Relaxed structures from a DFT study of interstitial Li at the Lomer edge dislocation in C (Fd-3m)

They can include metastable forms and reference structures, such as a clean host or a free molecule. Learned potentials proposed many of the starting structures, and made any amorphous part.

The defect in the dipole's cell (C560Li, net moment 1 μB), relaxed in r2SCAN:
561
Lattice="12.608 -12.6352 -1.2587 12.6073 12.6352 1.2585 0 0 10.0687" pbc="T T T"
C 12.617 -11.267 0.001
C 13.985 -10.377 0
C 11.481 -10.326 0.002
C 12.909 -7.663 0.001
C 15.441 -7.692 0.001
C 7.974 -7.568 0.001
C 10.436 -7.628 0.001
C 11.685 -6.756 0.001
C 14.185 -6.772 0.001
C 16.742 -6.789 0.001
C 6.721 -6.736 0.001
C 9.221 -6.74 0.001
C 5.481 -4.232 0
C 7.96 -4.231 0
C 10.393 -4.132 0
C 12.857 -4.071 0
C 15.396 -4.039 0.001
C 17.993 -3.986 0.002
C 20.634 -3.964 -0.007
C 6.721 -3.434 0
C 4.311 -3.305 0
C 9.131 -3.304 0
C 11.551 -3.19 0
C 14.051 -3.15 0
C 16.628 -3.096 0.002
C 22.015 -3.077 -0.001
C 19.306 -3.007 0.001
C 5.923 -0.848 0
C 7.52 -0.847 0
C 0.993 -0.468 0.001
C 3.5 -0.545 0
C 9.945 -0.544 0
C 12.456 -0.472 0
C 14.988 -0.426 0
C 23.682 -0.413 0.003
C 17.593 -0.315 0.003
C 21.089 -0.293 0.005
C 12.477 -12.154 1.259
C 14.068 -9.483 1.258
C 11.569 -9.434 1.258
C 12.87 -8.559 1.257
C 15.41 -8.604 1.258
C 10.403 -8.497 1.258
C 6.72 -5.901 1.259
C 9.22 -5.893 1.259
C 11.682 -5.874 1.258
C 14.183 -5.864 1.258
C 16.741 -5.859 1.258
C 19.323 -5.845 1.257
C 5.468 -5.068 1.259
C 7.973 -5.067 1.259
C 10.431 -5.002 1.258
C 12.901 -4.967 1.258
C 15.434 -4.95 1.258
C 18.02 -4.911 1.258
C 6.721 -2.625 1.258
C 4.378 -2.439 1.259
C 9.065 -2.438 1.258
C 11.461 -2.297 1.258
C 13.968 -2.254 1.258
C 16.568 -2.189 1.258
C 22.083 -2.178 1.26
C 19.311 -2.074 1.256
C 5.637 -1.675 1.258
C 7.806 -1.675 1.258
C 3.318 -1.433 1.259
C 10.126 -1.432 1.258
C 12.597 -1.359 1.258
C 15.129 -1.31 1.258
C 23.533 -1.3 1.26
C 17.763 -1.194 1.259
C 20.904 -1.178 1.26
C 5.17 1.19 1.258
C 8.274 1.191 1.258
C 2.539 1.312 1.259
C 10.907 1.312 1.258
C 13.441 1.362 1.258
C 15.918 1.432 1.259
C 22.755 1.447 1.262
C 18.248 1.667 1.259
C 20.423 1.676 1.26
C 6.721 2.076 1.258
C 3.977 2.185 1.258
C 9.466 2.188 1.258
C 12.068 2.257 1.258
C 14.58 2.298 1.258
C 16.985 2.432 1.258
C 21.683 2.444 1.26
C 19.332 2.62 1.259
C 5.422 4.904 1.258
C 8.013 4.909 1.258
C 10.602 4.952 1.257
C 13.142 4.97 1.258
C 15.616 5 1.259
C 18.076 5.063 1.259
C 6.716 5.849 1.258
C 9.294 5.861 1.257
C 11.859 5.868 1.258
C 14.365 5.875 1.259
C 16.828 5.891 1.259
C 15.654 8.502 1.259
C 10.64 8.608 1.258
C 13.188 8.566 1.259
C 14.497 9.446 1.259
C 11.994 9.492 1.259
C 12.62 -11.265 2.516
C 13.986 -10.378 2.516
C 11.484 -10.323 2.512
C 12.908 -7.664 2.516
C 15.441 -7.692 2.515
C 7.975 -7.568 2.517
C 10.437 -7.628 2.516
C 11.684 -6.756 2.516
C 14.184 -6.772 2.515
C 16.741 -6.79 2.514
C 6.721 -6.736 2.517
C 9.222 -6.74 2.517
C 5.481 -4.232 2.517
C 7.96 -4.231 2.517
C 10.394 -4.132 2.517
C 12.858 -4.071 2.516
C 15.399 -4.037 2.515
C 18 -3.978 2.514
C 20.634 -3.961 2.519
C 6.721 -3.433 2.517
C 4.31 -3.305 2.517
C 9.131 -3.304 2.517
C 11.551 -3.19 2.516
C 14.053 -3.15 2.516
C 16.633 -3.094 2.515
C 22.012 -3.079 2.52
C 19.316 -2.994 2.518
C 5.923 -0.848 2.517
C 7.52 -0.847 2.517
C 0.99 -0.469 2.517
C 3.499 -0.545 2.517
C 9.945 -0.544 2.517
C 12.457 -0.472 2.516
C 14.99 -0.426 2.516
C 23.675 -0.416 2.518
C 17.6 -0.317 2.517
C 21.067 -0.306 2.524
C 5.002 0.312 2.517
C 8.442 0.313 2.517
C 2.398 0.428 2.517
C 11.047 0.428 2.517
C 13.581 0.475 2.516
C 16.097 0.543 2.516
C 22.577 0.561 2.518
C 18.534 0.838 2.519
C 20.14 0.847 2.52
C 6.721 3 2.516
C 4.042 3.089 2.517
C 9.399 3.093 2.517
C 11.984 3.152 2.517
C 14.491 3.19 2.517
C 16.919 3.298 2.518
C 21.746 3.309 2.518
C 19.331 3.428 2.519
C 5.407 3.971 2.516
C 8.032 3.975 2.516
C 10.635 4.039 2.517
C 13.183 4.073 2.517
C 15.653 4.129 2.518
C 18.089 4.226 2.518
C 20.571 4.23 2.518
C 16.828 6.739 2.517
C 9.294 6.79 2.516
C 11.86 6.776 2.517
C 14.366 6.759 2.517
C 15.617 7.631 2.517
C 8.01 7.739 2.516
C 10.605 7.696 2.517
C 13.144 7.669 2.517
C 14.588 10.339 2.517
C 12.08 10.386 2.518
C 13.455 11.279 2.518
C 12.483 -12.153 3.774
C 14.069 -9.483 3.775
C 11.57 -9.433 3.773
C 12.871 -8.558 3.774
C 15.411 -8.603 3.774
C 10.405 -8.495 3.774
C 6.721 -5.901 3.775
C 9.22 -5.893 3.775
C 11.681 -5.874 3.774
C 14.181 -5.866 3.773
C 16.737 -5.866 3.767
C 19.319 -5.848 3.774
C 5.468 -5.068 3.776
C 7.973 -5.067 3.775
C 10.431 -5.002 3.775
C 12.899 -4.968 3.774
C 15.43 -4.953 3.771
C 18.007 -4.926 3.765
C 6.721 -2.625 3.775
C 4.378 -2.439 3.776
C 9.065 -2.438 3.775
C 11.46 -2.297 3.775
C 13.965 -2.255 3.774
C 16.56 -2.191 3.772
C 22.086 -2.174 3.78
C 19.291 -2.079 3.784
C 5.637 -1.675 3.775
C 7.806 -1.675 3.775
C 3.319 -1.433 3.775
C 10.125 -1.432 3.775
C 12.596 -1.36 3.774
C 15.127 -1.312 3.773
C 23.538 -1.297 3.776
C 17.76 -1.199 3.772
C 20.917 -1.17 3.793
C 5.171 1.19 3.775
C 8.274 1.191 3.775
C 2.54 1.313 3.775
C 10.907 1.312 3.775
C 13.441 1.362 3.775
C 15.918 1.43 3.775
C 22.766 1.456 3.77
C 18.25 1.662 3.78
C 20.426 1.676 3.779
C 6.721 2.076 3.775
C 3.977 2.185 3.775
C 9.465 2.188 3.775
C 12.068 2.257 3.775
C 14.581 2.297 3.775
C 16.986 2.429 3.778
C 21.686 2.445 3.775
C 19.333 2.618 3.779
C 5.422 4.904 3.774
C 8.013 4.909 3.775
C 10.602 4.952 3.776
C 13.142 4.97 3.776
C 15.616 5 3.776
C 18.076 5.063 3.776
C 6.717 5.849 3.774
C 9.294 5.861 3.776
C 11.859 5.868 3.776
C 14.365 5.875 3.776
C 16.828 5.892 3.776
C 15.654 8.502 3.776
C 10.639 8.609 3.777
C 13.187 8.567 3.776
C 14.497 9.446 3.776
C 11.992 9.492 3.776
C 12.623 -11.264 5.034
C 13.988 -10.377 5.034
C 11.487 -10.321 5.033
C 12.909 -7.664 5.033
C 15.441 -7.691 5.032
C 7.975 -7.568 5.034
C 10.437 -7.627 5.034
C 11.685 -6.756 5.034
C 14.184 -6.772 5.033
C 16.741 -6.79 5.031
C 6.721 -6.736 5.034
C 9.222 -6.739 5.034
C 5.481 -4.232 5.034
C 7.96 -4.232 5.034
C 10.392 -4.132 5.034
C 12.853 -4.072 5.032
C 15.387 -4.042 5.028
C 17.977 -4.008 5.009
C 20.619 -3.953 5.044
C 6.721 -3.434 5.034
C 4.312 -3.305 5.034
C 9.13 -3.304 5.034
C 11.548 -3.19 5.033
C 14.045 -3.152 5.031
C 16.609 -3.105 5.025
C 22.017 -3.063 5.042
C 19.244 -3.027 5.025
C 5.924 -0.848 5.034
C 7.52 -0.848 5.034
C 0.997 -0.466 5.034
C 3.502 -0.544 5.034
C 9.944 -0.544 5.034
C 12.454 -0.472 5.033
C 14.983 -0.428 5.032
C 23.694 -0.406 5.031
C 17.584 -0.328 5.031
C 21.141 -0.268 5.042
C 5.003 0.312 5.034
C 8.442 0.313 5.034
C 2.401 0.428 5.034
C 11.047 0.427 5.033
C 13.58 0.474 5.033
C 16.095 0.539 5.032
C 22.6 0.581 5.017
C 18.539 0.824 5.042
C 20.161 0.849 5.041
C 6.721 3 5.033
C 4.042 3.089 5.033
C 9.399 3.093 5.034
C 11.984 3.152 5.034
C 14.491 3.19 5.034
C 16.919 3.299 5.034
C 21.75 3.313 5.032
C 19.331 3.432 5.034
C 5.407 3.971 5.033
C 8.031 3.975 5.034
C 10.635 4.039 5.034
C 13.183 4.073 5.034
C 15.653 4.129 5.034
C 18.089 4.228 5.034
C 20.572 4.232 5.034
C 16.828 6.739 5.034
C 9.292 6.792 5.036
C 11.86 6.777 5.035
C 14.366 6.759 5.034
C 15.617 7.631 5.034
C 8.006 7.744 5.038
C 10.604 7.698 5.036
C 13.145 7.67 5.034
C 14.59 10.339 5.034
C 12.083 10.388 5.034
C 13.457 11.28 5.034
C 12.489 -12.151 6.294
C 14.07 -9.482 6.293
C 11.571 -9.431 6.294
C 12.871 -8.558 6.293
C 15.411 -8.602 6.292
C 10.406 -8.494 6.294
C 6.721 -5.901 6.293
C 9.22 -5.893 6.293
C 11.681 -5.874 6.293
C 14.18 -5.865 6.292
C 16.737 -5.865 6.29
C 19.317 -5.849 6.291
C 5.468 -5.068 6.293
C 7.973 -5.067 6.293
C 10.43 -5.002 6.293
C 12.898 -4.968 6.292
C 15.428 -4.953 6.29
C 18.006 -4.926 6.287
C 6.722 -2.625 6.293
C 4.38 -2.439 6.293
C 9.063 -2.438 6.293
C 11.456 -2.297 6.292
C 13.949 -2.256 6.291
C 16.502 -2.197 6.288
C 19.022 -2.214 6.257
C 22.154 -2.14 6.295
C 5.638 -1.675 6.293
C 7.806 -1.675 6.293
C 3.323 -1.433 6.293
C 10.123 -1.433 6.292
C 12.59 -1.361 6.292
C 15.105 -1.319 6.29
C 17.69 -1.252 6.275
C 23.577 -1.299 6.293
C 21.149 -1.053 6.298
C 5.171 1.19 6.292
C 8.274 1.191 6.292
C 2.542 1.313 6.292
C 10.906 1.312 6.292
C 13.441 1.361 6.292
C 15.918 1.43 6.29
C 22.772 1.464 6.289
C 18.252 1.666 6.29
C 20.435 1.693 6.289
C 6.721 2.076 6.292
C 3.978 2.185 6.292
C 9.465 2.188 6.292
C 12.068 2.257 6.292
C 14.58 2.297 6.292
C 16.986 2.431 6.292
C 21.694 2.455 6.291
C 19.335 2.625 6.293
C 5.422 4.903 6.291
C 8.012 4.909 6.292
C 10.602 4.952 6.293
C 13.141 4.97 6.293
C 15.616 5.001 6.293
C 18.076 5.064 6.293
C 6.715 5.848 6.291
C 9.294 5.861 6.293
C 11.859 5.868 6.293
C 14.365 5.876 6.293
C 16.828 5.892 6.293
C 15.655 8.502 6.292
C 10.639 8.613 6.295
C 13.19 8.567 6.292
C 14.5 9.446 6.293
C 11.999 9.495 6.294
Li 19.491 -0.904 7.38
C 20.616 -3.956 7.537
C 22.02 -3.061 7.544
C 19.226 -3.046 7.534
C 14.979 -0.428 7.55
C 17.552 -0.318 7.548
C 21.225 -0.227 7.548
C 16.086 0.543 7.549
C 18.514 0.85 7.548
C 8.004 7.741 7.549
C 12.623 -11.263 7.554
C 13.988 -10.376 7.552
C 11.489 -10.318 7.559
C 12.909 -7.663 7.552
C 15.441 -7.691 7.551
C 7.975 -7.567 7.552
C 10.437 -7.627 7.553
C 11.685 -6.756 7.552
C 14.185 -6.772 7.551
C 16.741 -6.789 7.551
C 6.721 -6.736 7.552
C 9.222 -6.739 7.552
C 5.481 -4.232 7.552
C 7.96 -4.231 7.552
C 10.392 -4.132 7.551
C 12.852 -4.072 7.552
C 15.385 -4.043 7.553
C 17.968 -4.013 7.563
C 6.721 -3.434 7.551
C 4.312 -3.305 7.552
C 9.13 -3.304 7.551
C 11.548 -3.19 7.551
C 14.043 -3.152 7.551
C 16.604 -3.104 7.553
C 5.924 -0.848 7.551
C 7.521 -0.848 7.551
C 1.001 -0.465 7.552
C 3.504 -0.544 7.552
C 9.944 -0.544 7.551
C 12.453 -0.472 7.551
C 23.708 -0.402 7.555
C 5.003 0.312 7.551
C 8.442 0.313 7.551
C 2.402 0.428 7.552
C 11.046 0.427 7.551
C 13.578 0.474 7.551
C 22.625 0.598 7.568
C 20.204 0.889 7.552
C 6.72 3 7.551
C 4.042 3.09 7.551
C 9.399 3.093 7.551
C 11.984 3.152 7.551
C 14.491 3.19 7.551
C 16.919 3.299 7.551
C 21.751 3.315 7.552
C 19.332 3.434 7.551
C 5.407 3.971 7.551
C 8.031 3.975 7.551
C 10.635 4.039 7.551
C 13.183 4.073 7.551
C 15.653 4.13 7.551
C 18.089 4.229 7.551
C 20.573 4.234 7.552
C 16.828 6.739 7.551
C 9.292 6.792 7.551
C 11.86 6.778 7.551
C 14.366 6.759 7.551
C 15.617 7.632 7.551
C 10.604 7.699 7.551
C 13.145 7.67 7.551
C 14.598 10.34 7.551
C 12.11 10.393 7.552
C 13.469 11.28 7.551
C 12.48 -12.153 8.812
C 14.069 -9.482 8.811
C 11.571 -9.432 8.814
C 12.871 -8.557 8.812
C 15.411 -8.602 8.81
C 10.405 -8.495 8.813
C 6.72 -5.901 8.811
C 9.22 -5.893 8.811
C 11.681 -5.874 8.811
C 14.18 -5.865 8.811
C 16.736 -5.867 8.815
C 19.317 -5.849 8.808
C 5.468 -5.068 8.81
C 7.973 -5.067 8.81
C 10.43 -5.002 8.81
C 12.899 -4.968 8.81
C 15.429 -4.953 8.812
C 18.004 -4.928 8.815
C 6.721 -2.625 8.81
C 4.379 -2.439 8.81
C 9.064 -2.438 8.81
C 11.459 -2.297 8.81
C 13.961 -2.255 8.81
C 16.543 -2.195 8.811
C 22.109 -2.17 8.809
C 19.237 -2.131 8.815
C 5.637 -1.675 8.81
C 7.806 -1.675 8.81
C 3.32 -1.433 8.81
C 10.125 -1.432 8.81
C 12.594 -1.36 8.81
C 15.119 -1.312 8.811
C 23.555 -1.293 8.812
C 17.724 -1.2 8.818
C 21.007 -1.131 8.81
C 5.171 1.19 8.81
C 8.274 1.191 8.81
C 2.542 1.313 8.81
C 10.907 1.312 8.81
C 13.441 1.362 8.81
C 15.917 1.431 8.81
C 22.775 1.466 8.82
C 18.25 1.668 8.81
C 20.433 1.689 8.815
C 6.721 2.076 8.81
C 3.978 2.185 8.81
C 9.465 2.188 8.809
C 12.068 2.257 8.81
C 14.58 2.298 8.809
C 16.985 2.433 8.809
C 21.694 2.454 8.815
C 19.335 2.625 8.81
C 5.421 4.903 8.809
C 8.012 4.909 8.809
C 10.602 4.952 8.809
C 13.142 4.97 8.81
C 15.616 5.001 8.81
C 18.076 5.064 8.81
C 6.714 5.848 8.808
C 9.293 5.861 8.808
C 11.859 5.868 8.809
C 14.365 5.876 8.81
C 16.828 5.892 8.81
C 15.656 8.502 8.81
C 10.64 8.613 8.809
C 13.191 8.567 8.811
C 14.5 9.446 8.81
C 12.001 9.495 8.81
C 5.002 0.312 10.069
C 8.442 0.313 10.068
C 2.399 0.428 10.069
C 11.047 0.428 10.068
C 13.58 0.475 10.069
C 16.094 0.544 10.069
C 22.588 0.569 10.076
C 18.535 0.837 10.066
C 20.147 0.85 10.067
C 6.721 3 10.068
C 4.042 3.09 10.069
C 9.399 3.093 10.068
C 11.984 3.152 10.068
C 14.491 3.191 10.068
C 16.918 3.3 10.069
C 21.749 3.313 10.072
C 19.331 3.432 10.07
C 5.407 3.971 10.068
C 8.031 3.975 10.068
C 10.635 4.039 10.068
C 13.183 4.073 10.068
C 15.653 4.13 10.068
C 18.089 4.228 10.069
C 20.572 4.232 10.07
C 16.828 6.739 10.069
C 9.293 6.792 10.065
C 11.86 6.777 10.068
C 14.366 6.759 10.069
C 15.617 7.631 10.069
C 8.004 7.742 10.061
C 10.604 7.698 10.067
C 13.145 7.67 10.069
C 14.593 10.339 10.069
C 12.092 10.389 10.07
C 13.462 11.28 10.07
